When Pt4Sn in I4/m is calculated with r2SCAN+SOC, the density of states within about 0.2 eV of the Fermi level is 0.650 states/eV per atom.